Within PBEsol on HSE06 geometries, carbon on the aluminum site paired with nitrogen on the oxygen site (CAl–NO) in α-alumina [No. 167] (charge -1, spin 1/2, about C1 symmetry, nucleus: Al with 6 O at 1.75 to 2.13 Å, 3.12 Å from the atom with the most spin) (remark: this charge is never the stable one; the isotropic part lacks core polarization) is found to have an isotropic ²⁷Al hyperfine coupling a of 26.5 MHz and an axial ²⁷Al hyperfine coupling b (A∥ = a + 2b) of 1.59 MHz.
Within PBEsol on HSE06 geometries, carbon at an interstitial site (Cᵢ) in 2H-aluminum nitride (charge +1, spin 1/2, about Cs symmetry, nucleus: Al with 4 N at 1.84 to 1.91 Å, 1.91 Å from the atom with the most spin) (remark: the isotropic part lacks core polarization) is found to have an isotropic ²⁷Al hyperfine coupling a of -6.43 MHz and an axial ²⁷Al hyperfine coupling b (A∥ = a + 2b) of 0.72 MHz.